| Formula | Space group | Case | Method | Shear modulus μ [GPa] | E [GPa] |
|---|---|---|---|---|---|
| cubic PdGa intermetallic | P2₁3 | - | DFT-PBE | 51 | 135 |
| monoclinic CsBiS₂ (cesium bismuth sulfide) | C2/c | - | r2SCAN+rVV10 | 6 | 16 |
| Nowotny–Juza CdLiP | - | - | r2SCAN+rVV10 | 41 | 100 |
| rhombohedral Sc₂Be₁₅Zn₂ intermetallic | R-3m | - | DFT-PBE | 114 | 255 |
| trigonal LiScZn₂Sn₂ intermetallic | P3m1 | non-spin-polarized | DFT (r2SCAN) | 42 | 103 |